Simulation summary

| Compound | Space group | System | Method | Remark | a-axis lattice thermal conductivity of a single 100 nm grain [W m⁻¹ K⁻¹] | Lattice thermal conductivity κL of an individual 100 nm crystallite along the b axis [W m⁻¹ K⁻¹] | Lattice thermal conductivity along the c axis within a single 100 nm grain [W m⁻¹ K⁻¹] |
|---|---|---|---|---|---|---|---|
| Al4Sr9Ba3O16F4 | P422, No. 89 | at 600 K | r2SCAN meta-GGA | - | 1.2 | 1.2 | 1.1 |
| dolomite-type MgSnB2O6 | - | at 300 K | r2SCAN meta-GGA | - | 10 | 10 | 6.5 |
| MgCdSe2 | Cm | at 300 K | r²SCAN+rVV10 | - | 2.1 | 3.4 | 2.4 |
| FeGeF6 | P-1, No. 2 | at 600 K | r²SCAN+U | - | 2.1 | 2.0 | 2.3 |
| YCuO3 | Pbcm | at 600 K | r2SCAN meta-GGA | - | 2.7 | 3.1 | 5.3 |
| MgHgSn2P4 | I-4 | at 600 K | r²SCAN+rVV10 | - | 1.2 | 1.2 | 0.89 |
| Pd2BaS4 | P2_1/m, No. 11 | at 300 K | r2SCAN meta-GGA | - | 1.9 | 2.9 | 1.3 |
| Ca2Mn(PO4)2·2H2O | P-1 | at 600 K | r²SCAN+U | - | 2.1 | 1.9 | 1.8 |
| SnIn2SrO6 | R-3, No. 148 | at 600 K | r2SCAN meta-GGA | - | 3.7 | 3.7 | 1.6 |
| Eu2RbF8 | C2/m, No. 12 | at 300 K | r2SCAN meta-GGA | metallic, and in good metals electrons carry most of the heat; the lattice part leaves out scattering by electrons, so may be too high | 2.0 | 1.4 | 2.1 |
| CdMg5O6 | C2/m, No. 12 | at 300 K | r2SCAN meta-GGA | - | 5.9 | 4.9 | 6.3 |
| Mo2MgO5 | Cmcm, No. 63 | at 300 K | r²SCAN+U | - | 5.1 | 3.7 | 4.2 |
| SrAl2As2O7 | R32 | at 600 K | r2SCAN meta-GGA | - | 2.2 | 2.2 | 1.6 |
| RhPtAgO4 | Imma, No. 74 | at 300 K | r2SCAN meta-GGA | - | 5.0 | 5.1 | 4.3 |
| scandium oxyiodide | C2/m, No. 12 | at 300 K | r²SCAN+rVV10 | - | 0.44 | 5.9 | 3.4 |
| PtP2O6F2 | P-3 | at 300 K | r²SCAN+rVV10 | - | 5.9 | 5.9 | 0.94 |
| AgYLa2S5 | Cmc2_1, No. 36 | at 300 K | r2SCAN meta-GGA | - | 1.1 | 0.52 | 0.52 |
| Sr6YCr(BO3)6 | R-3 | at 300 K | r²SCAN+U | - | 1.7 | 1.7 | 2.0 |
| Mo3WTe4S4 | P-6m2, No. 187 | at 300 K | r²SCAN+rVV10 | metallic, and in good metals electrons carry most of the heat; the lattice part leaves out scattering by electrons, so may be too high | 22 | 22 | 0.27 |
| barium cuprate | Cmcm, No. 63 | at 600 K | r2SCAN meta-GGA | - | 1.5 | 1.8 | 2.9 |
| GaSnO4B | Pnma, No. 62 | at 300 K | r2SCAN meta-GGA | - | 2.7 | 4.7 | 2.5 |
| raspite (PbWO4) | P21/c | at 600 K | r2SCAN meta-GGA | - | 0.83 | 1.1 | 0.70 |
| Ga5P3Te2S | Pmm2, No. 25 | at 300 K | r2SCAN meta-GGA | - | 8.5 | 4.8 | 3.6 |
| Sn2BeMgAs4 | I-4, No. 82 | at 300 K | r²SCAN+rVV10 | - | 6.3 | 6.3 | 5.3 |
| Ga4In2O9 | P-3c1, No. 165 | at 600 K | r2SCAN meta-GGA | - | 2.9 | 2.9 | 3.2 |
| BaP8 | P-1, No. 2 | at 600 K | r2SCAN meta-GGA | - | 1.1 | 1.2 | 1.3 |
| LaAgO3 | Pbcm | at 300 K | r2SCAN meta-GGA | - | 3.2 | 3.3 | 5.9 |
| AlScBa2S5 | Cmc2_1, No. 36 | at 300 K | r²SCAN+rVV10 | - | 3.5 | 0.85 | 1.2 |
| SrFePO4F2 | P2_1/c, No. 14 | at 300 K | r²SCAN+U | - | 1.5 | 0.81 | 1.6 |
| IrP2O7 | P-1 | at 600 K | r2SCAN meta-GGA | - | 3.1 | 2.5 | 2.5 |
| ZrMgY2O6 | P2_1/c, No. 14 | at 600 K | r2SCAN meta-GGA | - | 1.8 | 1.8 | 1.8 |
| ErAsTe | Pnma, No. 62 | at 300 K | r2SCAN meta-GGA | - | 2.8 | 4.3 | 2.1 |